DFT results

| Crystal | System | Theory | Remark | Solute binding energy at the most stable site relative to a substitutional site in bulk Mo, negative if bound [eV] |
|---|---|---|---|---|
| Mo(Br) Σ3 (112)/[1-10] symmetric tilt grain boundary, bcc Mo host with Br at the boundary | one solute per 0.73 nm² of boundary area | DFT (r2SCAN) | this method missed its lab check | -0.56 |